Compound, Space group, System, Functional, Remark, Result
product complex of the vapor-phase ligand redistribution Sn(CH3)Cl3 + Al(CH3)3 → Sn(CH3)2Cl2 + Al(CH3)2Cl, -, multiplicity = 1, r2SCAN-D4//ωB97X-D3(BJ), not checked against measurements, ΔH(298 K) relative to separated reactants -153.4 kJ mol⁻¹
monoclinic HfO2, P21/c, "Ir interstitial defect (Ir_i), charge 0, spin 1/2, about C1 symmetry, nucleus: O with 1 Ir at 2.07 Å and 3 Hf at 2.15 to 2.20 Å, 2.07 Å from the atom with the most spin", HSE, this charge is never the stable one, PAW-sphere p spin population of the atom -0.002 electrons
gaseous Ni(MeCp)(OH), -, name: hydroxo(methylcyclopentadienyl)nickel, binary-encounter-Bethe (BEB) theory on G0W0 levels//ωB97X-D3(BJ), not checked against measurements, total electron impact ionisation cross-section at 70 eV 19.5 Å²; total electron impact ionisation cross-section at 100 eV 19.6 Å²; total electron impact ionisation cross-section at 200 eV 16.6 Å²; total electron impact ionisation cross-section at 500 eV 10.4 Å²; total electron impact ionisation cross-section at 1000 eV 6.49 Å²
the aqueous cleavage of the Ti-N bond of TiF3-NH2 (a cluster model of the oxidised surface of a nitride of Ti) by F⁻, -, "3 further explicit waters, etchant at 1 mol/L, a path on which the metal first binds the new group", ωB97M-V/SMD//B3LYP-D4, this method missed its lab check; includes the metal's uptake of water; the metal may hold too few waters, "relative Gibbs energy of the pre-reactive complex (25 °C, separated reactants as zero) -100.6 kJ mol⁻¹"
a-InGaO (In:Ga = 3:1), -, "O atom (neighbours Ga at 1.86 Å (which has 5 O), Ga at 1.92 Å (5 O), In at 2.24 Å (5 O)), melt-quench model no. 6, without defects, 1 eV smearing, energy calibration from the experimental ZnO peak position", LAK with a full core hole on r2SCAN geometries, not checked against measurements; a learned potential made the glass, "X-ray absorption cross-section σ at O K-edge peak 1 of 3 1.07 Mb; X-ray absorption cross-section σ at the 2nd of 3 O K-edge peaks 0.58 Mb; O K-edge XAS peak height (absolute cross section, 3rd of 3 peaks) 0.57 Mb"
Ge4SeS3, P-1, "substitutional Si impurity at the Se site (Si_Se), ordered alloy, chemical potentials referenced to the elemental phases", HSE, not checked against measurements, energy of formation for net charge -2 with the electron chemical potential at the VBM 3.94 eV
Si3N4 on the polar faces of Al0.25Ga0.75N, -, Al atom (bonded to 1 H at 1.76 Å and 4 N at 1.94 to 1.99 Å; bonded to the added H; 4.0 Å into the Al0.25Ga0.75N from the interface at the N face (000-1) of Al0.25Ga0.75N) at interstitial H (charge -1; 4.6 Å into the Al0.25Ga0.75N from the interface at the N face (000-1) of Al0.25Ga0.75N) in a stack, HSE, one small model of the interface, ground-state Al partial charge from intrinsic atomic orbitals 1.03 e
BH3 on Pt(111), -, -, detailed balance with unit sticking on optB88-vdW//rev-vdW-DF2, the same calculation in rev-vdW-DF2 missed its lab check on binding energies, log₁₀ of the desorption rate coefficient in s⁻¹ at 200 °C -5.9; log₁₀ of the desorption rate coefficient in s⁻¹ at 300 °C -2.0; log₁₀ of the desorption rate coefficient in s⁻¹ at 400 °C 0.8
gas-phase reaction Mo(CO)5 + SiH(OSiH3)3 → MoH(Si(OSiH3)3)(CO)5, -, second reactant: a molecular model of a hydride; surface modeled: silica, transition-state theory with Eckart tunneling on ωB97M-V//ωB97X-D3(BJ), "not checked against measurements; in ωB97M-V at 300 °C it's limited by collisions, so only an upper bound; a lower saddle may exist; part of the path wasn't followed, so the barrier may be higher; overstated, as the saddle lies below the reactants", log10(k∞/k_coll) at 100 °C 0.0; log10(k∞/k_coll) at 200 °C 0.0; log10(k∞/k_coll) at 300 °C 0.0; log10(k∞/k_coll) at 400 °C -0.3
(101) face of alpha-cristobalite SiO2 carrying 4.9 hydroxyls per square nanometre as single silanols, -, "C atom (in C2H6Al; bonded to 3 H and C) of the adsorbed product of the step O-AlEt2* → O-AlHEt* + CH2=CH2 (earlier: AlEt3 monomer binds at O-H and loses Et as C2H6), coverage = 0.61/nm2", HSE06 ΔSCF on r2SCAN+rVV10 geometries, not checked against measurements; the product may have lower forms, shift in carbon 1s binding energy from that of carbon bonded to 3 H and one C in the gas-phase AlEt3 monomer -0.69 eV
gaseous NbCl4F, -, -, ωB97X-D3(BJ), -, total dipole moment 0.11 D
CdS, F-43m, under [111] uniaxial tensile stress, r²SCAN, not checked against measurements, nominal tensile strain at the stress maximum 16.7 %
"aluminum (110) (clean starting surface, added fluorine coverage 2.2 nm⁻²)", -, "recoil ejection of F from the surface, PKA: outermost F with 1 F–Al bond to the surface, direction: outward normal, cell: 0.90 nm², temperature: 0 K", RPBE on r2SCAN geometries, the same calculation in r2SCAN missed its lab check on differences between elements' cohesive energies, "E_removal (neutral F to infinite separation, unrelaxed) 5.21 eV"
substitutional Zn–V_Al pair diffusion along the Σ3 (111)[1-10] symmetric tilt grain boundary in CsCl-type IrAl, -, -, GGA-PBEsol, not checked against measurements, segregation energy of the defect from the IrAl lattice interior (negative = trapped at the boundary) 1.96 eV
cubic Sc2O3, -, "Zn interstitial defect (Zn_i), in the energetically most favorable arrangement on its migration route", GGA-PBEsol, not checked against measurements, "relaxation volume (charge state +2, electron reservoir at the VBM) 7.1 Å³; relaxation volume of the defect with charge +2, electron chemical potential at the CBM 9.1 Å³"
"ZB ZnS(110) at a coverage of 1 H2S per top-layer Zn (2/3 as H2S*, 1/3 as SH* + H*)", -, "band of the bend of SH bonded to three Zn (the higher in wavenumber of 2 such; one mode per cell) at the reacting site after the step S-H* + HfCl4 → S-HfCl3* + HCl, cell area 1.2 nm²", GGA-PBEsol, "not checked against measurements; the product may have lower forms; rough, from few k-points", in-plane IR intensity per cell (x + y) 34 km/mol